DFT results

Crystal & Symmetry & System & Theory & Remark & Result \\
\hline
MnPdTe & R3m, No. 160 & Fe$_{\mathrm{Mn}}$, 1 in 8 & DFT-r2SCAN & - & density of states within about 0.4 eV of the Fermi level 0.165 states/eV per atom; spin polarisation near the Fermi level 55.32 %; net spin moment of the cell 1.213 μB; largest spin moment on one atom 4.296 μB \\
Ru5Rh2Al7 & P2/m & Sn substituting for Al (site 3 of 4), 1 in 14 & r2SCAN+rVV10 & - & density of states within about 0.4 eV of the Fermi level 0.526 states/eV per atom \\
Ba$_{2}$AuGa$_{3}$Ge$_{4}$ & P$\bar{4}$m2, No. 115 & V$_{\mathrm{Ga}}^{0}$ (5-fold site), 30-atom cell & DFT-HSE06 & - & density of states within about 0.4 eV of the Fermi level 0.314 states/eV per atom \\
TiIrGa$_{5}$ & P4/mmm, No. 123 & - & DFT-r2SCAN & - & density of states within about 0.4 eV of the Fermi level 0.420 states/eV per atom \\
A15 V$_{3}$Au & - & As$_{\mathrm{V}}$, 1 in 24 & DFT-PBEsol & - & density of states within about 0.4 eV of the Fermi level 1.297 states/eV per atom \\
CuAl$_{5}$ & P$\bar{3}$m1, No. 164 & Au$_{\mathrm{Cu}}$, 1 in 4 & DFT-PBEsol & - & density of states within about 0.4 eV of the Fermi level 0.403 states/eV per atom \\
Cr$_{2}$Co$_{5}$Ir & I4/mmm, No. 139 & - & HISS & doubtful: the cell isn't fully relaxed & density of states within about 0.4 eV of the Fermi level 0.251 states/eV per atom; spin polarisation near the Fermi level -19.15 %; largest spin moment on one atom 3.233 μB \\
MgScCo$_{4}$B$_{4}$ & P4/mmm, No. 123 & Co$_{\mathrm{B}}^{0}$ (site 2 of 2), 40-atom cell & TASK & - & density of states within about 0.4 eV of the Fermi level 0.448 states/eV per atom \\